DFT results

| formula | space group | case | method | remark | net spin moment [μB per atom] |
|---|---|---|---|---|---|
| Cs2InCrI6 | Fm-3m | - | HISS | not the ground state | 0.30 |
| TaMn2S6 | C2/m | - | PBEsol+SOC | doubtful: the k-mesh, or the interpolation on it, may be too coarse | 0.58 |
| La2RuAlO6 | R-3 | (11-20)-oriented surface, 8.3 Å thin film | DFT-PBEsol | - | 0.10 |
| Fe2CoPd3 | P4/mmm | - | DFT-HSE06 | - | 1.62 |
| Co2Ag | P-3m1 | (10-11)-oriented surface, 6.7 Å thin film | DFT-r2SCAN | - | 1.25 |
| Ir3Co4Pt | P4mm | (110)-oriented surface, 7.5 Å thin film | DFT-r2SCAN | - | 1.34 |
| RbEuS2 | R-3m | - | DFT-r2SCAN | - | 1.50 |
| MnPd10 | C2/m | (100)-oriented surface, 13.4 Å thin film | DFT-HSE06 | - | 0.74 |
| GdOs2Si2 | I4/mmm | (100)-oriented surface, 6.2 Å thin film | DFT-HSE06 | - | 1.44 |
| Co2Pt2Ni3 | I4/mmm | - | DFT-r2SCAN | - | 0.94 |
| L12 Fe3Ni | - | (111)-oriented surface, 4.0 Å thin film | DFT-PBEsol | - | 2.23 |
| Mn6Ge2P | P-62m | (10-10) surface, 10.9 Å film | r2SCAN+rVV10 | - | 2.14 |
| Ir6NiGa5 | Immm | (001)-oriented surface, 6.4 Å thin film | DFT-HSE06 | - | 0.13 |
| Fe3CoNi | - | (11-20) film, about 7 Å thick, with Ru for the outermost Fe | DFT-HSE06 | - | 2.13 |
| CuAsF5 | C2/c | - | DFT (LDA) | not the ground state | 0.00 |
| Al2V2O7 | C2/c | (001) surface, 14.5 Å film | HISS | - | 0.18 |